Simulation summary

gaseous Al(allyl)Me2, name: (allyl)dimethylaluminium / B2GP-PLYP-D3(BJ)//ωB97X-D3(BJ) (remark: not checked against measurements) / vertical ionization energy 8.59 eV / AIE 7.76 eV
gas-phase reaction TaF4(OH) → TaF4 + OH / a collision-limit estimate on r²SCAN-D4//PBE0-D3(BJ) (remark: not checked against measurements) / log10 of the upper limit to the high-pressure-limit rate constant (s⁻¹) at 200 °C -35.1 / log10 of the upper limit to the high-pressure-limit rate constant (s⁻¹) at 300 °C -25.8 / log10 of the upper limit to the high-pressure-limit rate constant (s⁻¹) at 400 °C -19.4
the reaction AlHF* → AlH* + F* on Al/Co-terminated CoAl(110) / rev-vdW-DF2 (remark: this method missed its lab check) / Ea from the adsorbed reactant 1.52 eV
isolated neutral Mg–S atom pair, lowest electronic state found, relative to the separate atoms / scalar-relativistic CCSD(T) (remark: not checked against measurements) / two-body interaction energy at 0.125 Å separation 9831.7 eV / two-body interaction energy at 0.15 Å separation 7235.0 eV / two-body interaction energy at 0.2 Å separation 4238.9 eV / two-body interaction energy at 0.25 Å separation 2663.3 eV / two-body interaction energy at 0.3 Å separation 1779.3 eV / two-body interaction energy at 0.35 Å separation 1257.4 eV
H-terminated Si(001)-(2×1) except at the reaction site, reaction SiHCl3(g) → SiCl3* + H* (dissociative adsorption) at the two atoms of one dimer (bare Si and bare Si), 2.36 nm² cell / rev-vdW-DF2//r²SCAN+rVV10 (remark: r2SCAN+rVV10 missed its lab check on barriers) / activation barrier from the adsorbed state 0.36 eV / apparent activation energy (TS relative to the separated reactants) -0.01 eV / reverse barrier height Eb,rev 2.38 eV / ΔE‡_overall, largest rise from any state to a subsequent one 0.36 eV
clean Si(001)-2×1, with one As atom just under the site, reaction Si2H6(g) → Si2H5* + H* (dissociative adsorption) at the two atoms of one dimer (bare Si and bare Si), 2.36 nm² cell / r²SCAN+rVV10 (remark: this method missed its lab check on barriers; a lower path may exist) / activation barrier from the adsorbed state 0.48 eV / apparent activation energy (TS relative to the separated reactants) -0.10 eV / reverse barrier height Eb,rev 2.26 eV / ΔE‡_overall, largest rise from any state to a subsequent one 0.48 eV
atomic O adsorbed on Si-terminated MnP-type RhSi(011) (axes b < a < c) / r²SCAN+rVV10//rev-vdW-DF2 (remark: the same calculation in rev-vdW-DF2 missed its lab check) / formation energy (reference species: H2O(g), H2(g)) 0.18 eV
aqueous cleavage of the Si-N bond of Si(SiH3)(NH2)2-NHSiH3 (a cluster model of silicon-rich nitride) by HF with H3O⁺, 3 further explicit waters, etchant at 1 mol/L, its parts already together, associative path / B3LYP-D4/C-PCM (remark: this method missed its lab check; probably overstates the barrier, as another protonated group would leave first; ωB97M-V's Si-N barriers are far below those from measured etch rates) / rise in G at 25 °C evaluated between the same two points as the ωB97M-V barrier 46.6 kJ/mol
reaction MoF5* + Si* → MoF4* + SiF* on Si-terminated Mo3Si(110) / harmonic transition-state theory on r²SCAN+rVV10//rev-vdW-DF2 (remark: the same calculation in rev-vdW-DF2 missed its lab check on barriers; a bond is so stretched that an adsorbate may be little more than its pieces; the path may rise further; only an estimate, as no saddle converged) / log10 of the backward rate constant in site⁻¹ s⁻¹ at 300 °C and unit coverages -1.9
C (Fd-3m), interstitial H, charge -1, D3d symmetry / r2SCAN / interatomic distance d_H–C from the defect H, averaged over 2 adjacent C atoms 1.161 Å / total spin magnetic moment 0 Bohr magnetons
gas-phase dissociative ionization e⁻ + SiMe3 → SiMe2 + CH3⁺ + 2 e⁻ / r²SCAN-D4//ωB97X-D3(BJ) (remark: not checked against measurements) / thermodynamic energy threshold E_thr at 0 K 12.95 eV
fluorinated β-Ga2O3(010), θ(F) = 11.6 nm⁻², ligand transfer F* + Hhfac → hfac* + HF, which hands hfac to a top Ga atom (originally bonded to 3 F and 2 O), 1.37 nm² cell / r²SCAN+rVV10 (remark: the surface is metastable, as it has a lower form) / new oxygen–gallium bond length in the product 1.92 Å